Compound  Space group  System  Method  Remark  Result
fluorinated wurtzite ZnO(10-10) slab, 11.9 F per nm²  -  Si atom (in C3H9Si; bonded to 3 C, and to F of the surface) of reacted SiMe3Cl (split into C3H9Si (on F) and Cl (on Zn)), surface concentration Γ = 0.75 nm⁻²  PBEsol ΔSCF on r2SCAN+rVV10 geometries  its lab check passed, but had no case like this; the surface is metastable, as it has a lower form; other products may be lower  BE(Si 2p3/2) relative to E_vac of the surface prior to adsorption (single-line experimental calibration) 107.06 eV
AlN(0001), with OH on three in four of the top Al atoms and H2O on the rest  -  recoil ejection of Al(OH) from the surface, kick along the outward normal to the group Al(OH) as a whole, which has 3 Al-N bonds to the surface and whose Al lies 2.28 Å below the highest atom, 1.00 nm² cell at 0 K  r2SCAN+rVV10 on r2SCAN geometries  not checked against measurements  neutral Al(OH) removal energy at frozen geometry 10.11 eV
amorphous CaMgSi2O6  -  reaction Ca-O + NH3 → Ca-NH2 + H-O of one molecule with one Ca-O bond, at one 2.44 Å bond picked as typical, with the attacked Ca bonded to 5 O, and the leaving O to 1 Si, 1 Mg and 2 Ca at angles of 90°, 95° and 123° to the bond, with the molecule beside it, before it reacts  r2SCAN+rVV10  a learned potential made the glass  distance of the departing oxygen atom from the attacked calcium atom 2.43 Å; separation between the Ca under attack and the incoming molecule's N 2.38 Å; distance of the transferred hydrogen atom from the molecule's nitrogen atom 1.02 Å; d(O_leaving–H_transferred) 3.88 Å
reaction RuCl2(CO)3* → RuCl(CO)3* + Cl* on Ru/Si-terminated CsCl-type RuSi(110) precovered with 14.4 Si per nm²  -  0.97 nm² surface supercell  harmonic transition-state theory on r2SCAN+rVV10//rev-vdW-DF2  the same calculation in rev-vdW-DF2 missed its lab check on clean surfaces' barriers; the surface itself rearranges; may be too fast, as any rise to the separated fragments isn't counted  200 °C forward rate constant, log10(k/s⁻¹) 5.9; 300 °C forward rate constant, log10(k/s⁻¹) 7.1; 400 °C forward rate constant, log10(k/s⁻¹) 8.0; base-10 logarithm of the reactive sticking coefficient at 300 °C 0.0
gaseous FeBr(CO)4  -  name: bromotetracarbonyliron  G0W0@ωB97X-D3(BJ)//ωB97X-D3(BJ)  not checked against measurements  ionization energy of occupied level 7, counted from the highest, degenerate levels grouped 9.8 eV; ionization energy of occupied level 8, counted from the highest, degenerate levels grouped 9.9 eV; ionization energy of occupied level 9, counted from the highest, degenerate levels grouped 10.1 eV; ionization energy of occupied level 10, counted from the highest, degenerate levels grouped 10.4 eV; ionization energy of occupied level 11, counted from the highest, degenerate levels grouped 10.5 eV; ionization energy of occupied level 12, counted from the highest, degenerate levels grouped 10.7 eV
molybdenum  Im-3m, no. 229  argon replacing molybdenum at the 71-degree mixed (1/2)⟨111⟩ dislocation, b = 1/2⟨111⟩, line direction ⟨111⟩, slip plane (110), defect spacing of 8.1 Å along the line  RPBE on PBEsol geometries  the same calculation in r2SCAN missed its lab check in other metals  Eb to the dislocation, positive if attractive 2.05 eV
aqueous cleavage of the Si-O bond of Si(OH)3-OSO2OH (a cluster model of SiO2 in sulfuric acid) by H2PO4⁻  -  associative pathway, 3 additional explicit waters, etchant concentration 1 mol/L  ωB97M-V/C-PCM//B3LYP-D4  this method missed its lab check; the change with temperature is unreliable  lg(k/s⁻¹) per bond from Eyring theory at 80 °C and c(etchant) = 1 mol/L 7.7; lg(k/s⁻¹) per bond from Eyring theory at 160 °C and c(etchant) = 1 mol/L 8.3
amorphous SiO2 with 4.1 OH per nm²  -  reaction O-H* + O-SnMe(NMe2)2* → (O)2SnMe(NMe2)* + HNMe2 (later ligand exchange; following O-H* + SnMe(NMe2)3 → O-SnMe(NMe2)2* + HNMe2; the grafted Sn is bonded to one O of the surface), 1.45 nm² cell  HSE06-D3(BJ)//r2SCAN+rVV10 with a ωB97M-V cluster correction  r2SCAN+rVV10 missed its lab check on barriers; a higher saddle may lie on the way; one patch of a glass that a learned potential made  energy barrier 0.54 eV; E(TS) − E(adsorbed products) 0.98 eV; overall Ea (max. rise from any state to a later state, incl. desorption) 1.01 eV